C10H12MoO2S4 (space group P-1, No. 2) was studied in r²SCAN+rVV10 shifted to the HSE06 gap, where its calculated energy difference ΔE (absorption onset minus band gap) equals 0.00 eV, its photon energy at which the direct absorption coefficient reaches 10 μm⁻¹ equals 1.84 eV, its direct absorption coefficient at 589 nm equals 18 per μm and its η_max of an ideal 0.5 μm thick solar cell (direct transitions only) equals 26.3 %. BiCa4SbI2 (space group P2/m, No. 10) was studied in r²SCAN+rVV10 shifted to the HSE06 gap, where its calculated energy difference ΔE (absorption onset minus band gap) equals 0.49 eV, its photon energy at which the direct absorption coefficient reaches 10 μm⁻¹ equals 2.41 eV, its direct absorption coefficient at 589 nm equals 1.1 per μm and its η_max of an ideal 0.5 μm thick solar cell (direct transitions only) equals 16.6 %. Within r²SCAN shifted to the HSE06 gap, Fe2AgSr2N3 (space group C2/c, No. 15) is found to have a calculated energy difference ΔE (absorption onset minus band gap) of 0.20 eV, a photon energy at which the direct absorption coefficient reaches 10 μm⁻¹ of 1.97 eV, a direct absorption coefficient at 589 nm of 14 per μm and a η_max of an ideal 0.5 μm thick solar cell (direct transitions only) of 27.0 %. Within r²SCAN shifted to the HSE06 gap, PbCd2O4 (space group Pbam) is found to have a calculated energy difference ΔE (absorption onset minus band gap) of 0.74 eV, a photon energy at which the direct absorption coefficient reaches 10 μm⁻¹ of 2.65 eV, a direct absorption coefficient at 589 nm of 3.7 per μm and a η_max of an ideal 0.5 μm thick solar cell (direct transitions only) of 14.1 %. SnSiSe3 (space group P21/c, No. 14) was studied in r²SCAN+rVV10 shifted to the HSE06 gap, where its calculated energy difference ΔE (absorption onset minus band gap) equals 0.02 eV, its photon energy at which the direct absorption coefficient reaches 10 μm⁻¹ equals 2.84 eV, its direct absorption coefficient at 589 nm equals 0.00 per μm and its η_max of an ideal 0.5 μm thick solar cell (direct transitions only) equals 17.3 %. Within r²SCAN+rVV10 shifted to the HSE06 gap, (NH3OH)C3H2O2N9 (space group P1) is found to have a calculated energy difference ΔE (absorption onset minus band gap) of 0.32 eV, a photon energy at which the direct absorption coefficient reaches 10 μm⁻¹ of 2.51 eV, a direct absorption coefficient at 589 nm of 0.00 per μm and a η_max of an ideal 0.5 μm thick solar cell (direct transitions only) of 9.0 %. Bi2Rb3SbTe6 (space group C2/m, No. 12) was studied in r²SCAN shifted to the HSE06 gap + SOC, where its calculated energy difference ΔE (absorption onset minus band gap) equals 0.23 eV, its photon energy at which the direct absorption coefficient reaches 10 μm⁻¹ equals 1.39 eV, its direct absorption coefficient at 589 nm equals 29 per μm and its η_max of an ideal 0.5 μm thick solar cell (direct transitions only) equals 23.6 %. Within r²SCAN+rVV10 shifted to the HSE06 gap, PaAgTl2Te4 (space group P2/m, No. 10) is found to have a calculated energy difference ΔE (absorption onset minus band gap) of 0.29 eV, a photon energy at which the direct absorption coefficient reaches 10 μm⁻¹ of 1.66 eV, a direct absorption coefficient at 589 nm of 20 per μm and a η_max of an ideal 0.5 μm thick solar cell (direct transitions only) of 21.4 %. MoThBa2O6 (space group I4/m, No. 87) was studied in r²SCAN+U shifted to the HSE06 gap, where its calculated energy difference ΔE (absorption onset minus band gap) equals 2.03 eV, its photon energy at which the direct absorption coefficient reaches 10 μm⁻¹ equals 3.59 eV, its direct absorption coefficient at 589 nm equals 0.0093 per μm and its η_max of an ideal 0.5 μm thick solar cell (direct transitions only) equals 1.0 %. V2HgRbBr8 (space group C2/m, No. 12) was studied in r²SCAN+U+rVV10 shifted to the HSE06 gap, where its calculated energy difference ΔE (absorption onset minus band gap) equals 0.38 eV, its photon energy at which the direct absorption coefficient reaches 10 μm⁻¹ equals 1.53 eV, its direct absorption coefficient at 589 nm equals 1.0 per μm and its η_max of an ideal 0.5 μm thick solar cell (direct transitions only) equals 12.9 %. Cu3NaO2 (space group Ibam, No. 72) was studied in r²SCAN shifted to the HSE06 gap, where its calculated energy difference ΔE (absorption onset minus band gap) equals 0.14 eV, its photon energy at which the direct absorption coefficient reaches 10 μm⁻¹ equals 3.30 eV, its direct absorption coefficient at 589 nm equals 0.00 per μm and its η_max of an ideal 0.5 μm thick solar cell (direct transitions only) equals 12.7 %. Sr2ZnNi2(PO4)4 (space group P1) was studied in r²SCAN+U shifted to the HSE06 gap, where its calculated energy difference ΔE (absorption onset minus band gap) equals 0.07 eV, its photon energy at which the direct absorption coefficient reaches 10 μm⁻¹ equals 1.49 eV, its direct absorption coefficient at 589 nm equals 16 per μm and its η_max of an ideal 0.5 μm thick solar cell (direct transitions only) equals 30.8 %. TcRhAcO6 (space group P312, No. 149) was studied in r²SCAN shifted to the HSE06 gap, where its calculated energy difference ΔE (absorption onset minus band gap) equals 0.10 eV, its photon energy at which the direct absorption coefficient reaches 10 μm⁻¹ equals 1.39 eV, its direct absorption coefficient at 589 nm equals 28 per μm and its η_max of an ideal 0.5 μm thick solar cell (direct transitions only) equals 29.9 %. Within r²SCAN+U+rVV10 shifted to the HSE06 gap, tungsten pentafluoride (space group C2/c, No. 15) is found to have a calculated energy difference ΔE (absorption onset minus band gap) of 0.95 eV, a photon energy at which the direct absorption coefficient reaches 10 μm⁻¹ of 5.48 eV, a direct absorption coefficient at 589 nm of 0.75 per μm and a η_max of an ideal 0.5 μm thick solar cell (direct transitions only) of 9.7 %. Within r²SCAN+rVV10 shifted to the HSE06 gap, Tl2AgPaS4 (space group P2/m) is found to have a calculated energy difference ΔE (absorption onset minus band gap) of 0.18 eV, a photon energy at which the direct absorption coefficient reaches 10 μm⁻¹ of 2.16 eV, a direct absorption coefficient at 589 nm of 8.0 per μm and a η_max of an ideal 0.5 μm thick solar cell (direct transitions only) of 27.0 %. Within r²SCAN+rVV10 shifted to the HSE06 gap, BeCd3Te4 (space group I-42m, No. 121) is found to have a calculated energy difference ΔE (absorption onset minus band gap) of 0.06 eV, a photon energy at which the direct absorption coefficient reaches 10 μm⁻¹ of 3.14 eV, a direct absorption coefficient at 589 nm of 0.78 per μm and a η_max of an ideal 0.5 μm thick solar cell (direct transitions only) of 19.3 %. Within r²SCAN shifted to the HSE06 gap, BaRhNbO6 (space group C2) is found to have a calculated energy difference ΔE (absorption onset minus band gap) of 0.04 eV, a photon energy at which the direct absorption coefficient reaches 10 μm⁻¹ of 2.05 eV, a direct absorption coefficient at 589 nm of 8.3 per μm and a η_max of an ideal 0.5 μm thick solar cell (direct transitions only) of 23.8 %. Within r²SCAN shifted to the HSE06 gap + SOC, BiAgP2S6 (space group P-1, No. 2) is found to have a calculated energy difference ΔE (absorption onset minus band gap) of 0.34 eV, a photon energy at which the direct absorption coefficient reaches 10 μm⁻¹ of 2.50 eV, a direct absorption coefficient at 589 nm of 2.2 per μm and a η_max of an ideal 0.5 μm thick solar cell (direct transitions only) of 19.4 %. OsRuNa2O6 (space group P21/c, No. 14) was studied in r²SCAN shifted to the HSE06 gap, where its calculated energy difference ΔE (absorption onset minus band gap) equals 0.06 eV, its photon energy at which the direct absorption coefficient reaches 10 μm⁻¹ equals 1.16 eV, its direct absorption coefficient at 589 nm equals 41 per μm and its η_max of an ideal 0.5 μm thick solar cell (direct transitions only) equals 27.3 %. Cu4Bi4S9 (space group Pnma, No. 62) was studied in r²SCAN shifted to the HSE06 gap, where its calculated energy difference ΔE (absorption onset minus band gap) equals 0.22 eV, its photon energy at which the direct absorption coefficient reaches 10 μm⁻¹ equals 2.09 eV, its direct absorption coefficient at 589 nm equals 11 per μm and its η_max of an ideal 0.5 μm thick solar cell (direct transitions only) equals 24.9 %. Hg3SbBr3 (space group Pm, No. 6) was studied in r²SCAN+rVV10 shifted to the HSE06 gap, where its calculated energy difference ΔE (absorption onset minus band gap) equals 0.01 eV, its photon energy at which the direct absorption coefficient reaches 10 μm⁻¹ equals 1.77 eV, its direct absorption coefficient at 589 nm equals 15 per μm and its η_max of an ideal 0.5 μm thick solar cell (direct transitions only) equals 32.6 %. SnZrSe4 (space group Imm2, No. 44) was studied in r²SCAN+rVV10 shifted to the HSE06 gap, where its calculated energy difference ΔE (absorption onset minus band gap) equals 0.55 eV, its photon energy at which the direct absorption coefficient reaches 10 μm⁻¹ equals 2.00 eV, its direct absorption coefficient at 589 nm equals 12 per μm and its η_max of an ideal 0.5 μm thick solar cell (direct transitions only) equals 17.9 %. Within r²SCAN shifted to the HSE06 gap, MgCeLi2Se4 (space group P2/m, No. 10) is found to have a calculated energy difference ΔE (absorption onset minus band gap) of 0.17 eV, a photon energy at which the direct absorption coefficient reaches 10 μm⁻¹ of 2.21 eV, a direct absorption coefficient at 589 nm of 8.6 per μm and a η_max of an ideal 0.5 μm thick solar cell (direct transitions only) of 24.3 %. barium tritelluride (space group P-421m, No. 113) was studied in r²SCAN+rVV10 shifted to the HSE06 gap, where its calculated energy difference ΔE (absorption onset minus band gap) equals 0.22 eV, its photon energy at which the direct absorption coefficient reaches 10 μm⁻¹ equals 2.14 eV, its direct absorption coefficient at 589 nm equals 8.6 per μm and its η_max of an ideal 0.5 μm thick solar cell (direct transitions only) equals 24.6 %.